Computed values

When ordered Sn0.25Si0.75 (Imm2, No. 44) is calculated with DFT-r2SCAN, the minimum optical phonon frequency ω_min at the Γ point (imaginary modes negative) is 50.78 cm-1.
We ran DFT-HSE06 on Ge2MoSi2Ti (Amm2, No. 38) (under uniaxial strain of +1% in the [001] direction) and found that its atomic volume is 14.5 Å³ per atom.
We ran DFT-r2SCAN on TiTa2Ge6 (C222) and found that its DOS within ~0.4 eV of EF is 0.293 states/eV per atom.
We ran GW (G0W0@HSE06) on Cl6In2LaNa (R3, No. 146) and found that its computed Eg is 6.02 eV.
We ran DFT-r2SCAN on Hf2VIrO8 (Cmm2) and found that its θD^el is 493.1 K.
When Br6NaRbTe (P312, No. 149) is calculated with PBEsol+D4, the orientationally averaged electronic relative permittivity εr,∞ is 3.571, the orientationally averaged refractive index in the long-wavelength limit is 1.890 and the birefringence (ne − no) is -0.055.
When ordered Rb0.6Li0.4I (Immm, No. 71) is calculated with HISS, the atomic volume is 38.5 Å³ per atom.
When Ta2Ti4C3 (P3m1) is calculated with DFT (LDA) (remark: doubtful: it includes the strain energy of another functional's geometry), the formation energy per atom is -0.66 eV per atom.
When Hg2MgTe3 (Cmc21, No. 36) is calculated with MACE-MPA-0 (machine-learned potential), the Voigt–Reuss–Hill shear modulus is 13.29 GPa, the VRH Young's modulus is 35.29 GPa, the Hill-averaged Poisson ratio is 0.328, the longitudinal wave velocity of the polycrystalline aggregate is 2.900 km/s, the shear sound speed (polycrystalline) is 1.467 km/s and the θD^el is 148.0 K.
We ran DFT-HSE06 on AsB5PSb3 (Imm2, No. 44) (pressure: 1 GPa) and found that its computed direct gap Eg,dir is 0.699 eV.
When ordered Ga0.5Al0.5N (P4/mmm, No. 123) (pressure: 6 GPa) is calculated with DFT-r2SCAN, the minimum optical phonon frequency ω_min at the Γ point (imaginary modes negative) is 245.6 cm-1.
We ran DFT-PBEsol on ordered Al0.5In0.5P0.25As0.25Sb0.5 (Fmm2, No. 42) and found that its longitudinal wave velocity of the polycrystalline aggregate is 4.474 km/s, its shear sound speed (polycrystalline) is 2.447 km/s and its θD^el is 268.6 K.
We ran PET-OMAD-S (machine-learned potential) on IrW3 (Pm-3n, No. 223) (remark: without LO-TO splitting) and found that its highest Γ-point phonon frequency is 242 cm-1.
When Au2CuLa (I4/mmm, No. 139) is calculated with DFT-HSE06, the computed Eg is 0.00 eV.
We ran DFT-r2SCAN on AlIrV6 (Pm-3, No. 200) and found that its electrical resistivity at 300 K is 69.7 uOhm cm.
When CdMg2Se3 (Cc, No. 9) is calculated with DFT-PBEsol, the atomic volume is 26.8 Å³ per atom.
When InO2Rb (R3m, No. 160) is calculated with HSEsol, the computed Eg is 3.75 eV.
We ran DFT (LDA) on Se2Te (R-3m, No. 166) and found that its atomic volume is 26.0 Å³ per atom.
When BO4RbTi (F-43m, No. 216) is calculated with SCAN (remark: doubtful), the reciprocal of the direction-averaged inverse hole effective mass is 1.553 m_e.
We ran DFT-HSE06 on Ca2YS3 (P-3m1) (+3% uniaxial strain along [0001], other dimensions held) and found that its DOS within ~0.2 eV of EF is 0.202 states/eV per atom, its energy difference ΔE with respect to the unstrained lattice is 7.559 meV/atom and its stress along the uniaxial loading direction (positive for tension) is 3.583 GPa.
We ran DFT-HSE06 on Pd4Se (P-421c) (remark: without LO-TO splitting) and found that its highest Γ-point phonon frequency is 224 cm-1.
We ran DFT-PBEsol on ZnScZr2 (P4mm) and found that its formation energy per atom is -0.16 eV per atom.
We ran r2SCAN+rVV10 on CaIrGaZn (R3m) and found that its DOS within ~0.2 eV of EF is 0.511 states/eV per atom and its mean magnitude of the group velocity on the Fermi surface is 5.004 10⁵ m/s.
When CaPdAg4 (F-43m) (-1% biaxial strain in the (111) plane) is calculated with DFT-r2SCAN, the DOS within ~0.2 eV of EF is 0.259 states/eV per atom, the energy difference ΔE with respect to the unstrained lattice is 1.764 meV/atom and the mean in-plane normal stress in the tension-positive convention is -1.514 GPa.